Calculated properties

* WMoS2Se2 (space group Pmm2), F substituting for S (next to 1 Mo and 2 W), 1 in 8: DFT (r2SCAN) (remark: doubtful: it includes the strain energy of another functional's geometry) substitution energy E_sub -0.42 eV
* CuScO2, (11-20)-oriented slab, about 10 Å thick: DFT (PBEsol) conduction band minimum below the vacuum level 2.02 eV
* trigonal SnGeSe3 (space group P-31m, #162), two-dimensional (2D) nanosheet, 2 layers: r2SCAN+rVV10 cleavage energy 0.32 J/m2
* ScHfN2 (space group R-3m), (11-20) surface, 6.3 Å film: PET-OMat-S (machine-learned potential) surface energy σ 2.49 J/m2
* tetragonal Ni2PdCoFe4(100) (space group I4mm, #107), 5.4 Å film: DFT (PBEsol) workfunction 4.79 eV
* hexagonal Sn3Ti5 (space group P63/mcm, #193): DFT (r2SCAN) density of electronic states g(E) within roughly 0.4 eV on either side of the Fermi level 0.830 states/eV per atom
* cubic SrSiO3 (space group Pm-3m, #221), hydrogen-for-oxygen substitution, 1 in 24: MS1 (remark: doubtful: it includes the strain energy of another functional's geometry) substitution energy E_sub 5.37 eV
* orthorhombic InCuSbS4 (space group Imma, #74): BEEF-vdW ΔEf -0.38 eV per atom
* tetragonal SnAu2Mg (space group P4/mmm, #123): DFT (r2SCAN) lattice constant a 3.578 Å, lattice parameter c 6.082 Å
* rock salt TaC (space group Fm-3m, #225), titanium-for-tantalum substitution, 1 in 27: DFT (r2SCAN) substitution energy E_sub -1.14 eV
* monoclinic In3Y5 (space group C2/c, #15): hybrid DFT (HSE06) (remark: doubtful: the average over energy may be far from the value at the Fermi level itself, and can even change the other way) density of electronic states g(E) within roughly 0.4 eV on either side of the Fermi level 0.593 states/eV per atom
* hexagonal SnTe2 (space group P63mc, #186), iodine-for-tellurium substitution (site 1 of 2), 1 in 16: DFT (r2SCAN) density of electronic states g(E) within roughly 0.4 eV on either side of the Fermi level 0.356 states/eV per atom
* monoclinic ThBrCl (space group P21/m, #11), selenium-for-bromine substitution, 1 in 8: r2SCAN+D4+SOC substitution energy E_sub 0.56 eV
* rhombohedral RhBaF6 (space group R-3m, #166), oxygen-for-fluorine substitution, 5.56% O: optPBE-vdW density of electronic states g(E) within roughly 0.4 eV on either side of the Fermi level 0.513 states/eV per atom, spin polarisation in the vicinity of the Fermi level -41.31 %, net spin magnetisation per cell 4.001 μ_B, largest atomic spin magnetic moment 0.916 μ_B
* tetragonal NiK2O2(110) (space group I4/mmm, #139), 8.3 Å film: hybrid DFT (HSE06) largest atomic spin magnetic moment 1.475 μ_B
* monoclinic InIrSr2O6 (space group C2/m, #12), neutral oxygen vacancy (4-fold site), 30-atom cell: vdW-DF2 density of electronic states g(E) within roughly 0.4 eV on either side of the Fermi level 0.509 states/eV per atom, spin polarisation in the vicinity of the Fermi level -31.16 %, net spin magnetisation per cell 3.503 μ_B, largest atomic spin magnetic moment 0.743 μ_B
* monoclinic WNiO4 (space group P2/c, #13), antimony-for-tungsten substitution, 12.5% Sb: N12 (remark: not the ground state) net spin magnetisation per cell 15 μ_B, largest atomic spin magnetic moment 1.480 μ_B
* monoclinic InSe2 (space group C2/m, #12), two-dimensional (2D) nanosheet, 3 layers: rVV10 cleavage energy 0.41 J/m2
* BaAg2Zn2 (space group I4/mmm), (100) surface, 9.4 Å film: DFT (r2SCAN) density of electronic states g(E) within roughly 0.2 eV on either side of the Fermi level 0.433 states/eV per atom
* MgCdZnTe3, (010) film, about 9 Å thick (on the ordered crystal's own axes): hybrid DFT (HSE06) ionization potential (IP) 5.98 eV
* rhombohedral LuFrS2(11-20) (space group R-3m, #166), 7.9 Å film: DFT (PBEsol) calculated band gap 2.23 eV
* orthorhombic YbBr2(010) (space group Pnnm, #58), 6.8 Å film: DFT (r2SCAN) surface energy σ 0.30 J/m2
* hexagonal AlTi4CN2 (space group P63/mmc, #194), phosphorus-for-nitrogen substitution, 25% P: DFT (PBEsol) density of electronic states g(E) within roughly 0.4 eV on either side of the Fermi level 0.434 states/eV per atom
* Sr8RhAu2 (space group C2/m): DFT (r2SCAN) density of electronic states g(E) within roughly 0.4 eV on either side of the Fermi level 0.675 states/eV per atom
* orthorhombic Al2CaSe4 (space group Cccm, #66), zinc-for-aluminum substitution, 1 in 12: DFT-LDA (remark: doubtful: it includes the strain energy of another functional's geometry) substitution energy E_sub 1.99 eV
* monoclinic ordered GaP0.6As0.4(100) (space group C2, #5), 13.1 Å film: DFT (PBEsol) conduction band minimum below the vacuum level 4.03 eV
* Cs2Ga2As2O (space group C2/m), (110) surface, 7.6 Å film: DFT (r2SCAN) ionization potential (IP) 3.08 eV
* HfPdAgAl (space group F-43m), (110) surface, 9.1 Å film: optB86b-vdW density of electronic states g(E) within roughly 0.2 eV on either side of the Fermi level 0.598 states/eV per atom
* SiSb4Te7 (space group P-3m1), Ge substituting for Sb (site 1 of 2), 1 in 12: hybrid DFT (HSE06) calculated largest Eg near the Fermi energy 0.347 eV, calculated ε(lowest unoccupied) − ε(highest occupied) 0.000 eV
* orthorhombic AlTl2F5 (space group Cmcm, #63), lead-for-thallium substitution, 1 in 8: hybrid DFT (HSE06) calculated largest Eg near the Fermi energy 3.349 eV, calculated ε(lowest unoccupied) − ε(highest occupied) 1.239 eV, net spin magnetisation per cell 1 μ_B, largest atomic spin magnetic moment 0.186 μ_B
* tetragonal AgTi2 (space group I4/mmm, #139): PET-OMAD-S (machine-learned potential) mean atomic volume 16.5 A^3/atom
* rhombohedral Sb4Te2S (space group R-3m, #166), neutral sulfur vacancy, 28-atom cell, from the pure elements: MS0 (remark: doubtful: it includes the strain energy of another functional's geometry) formation energy E_f 1.73 eV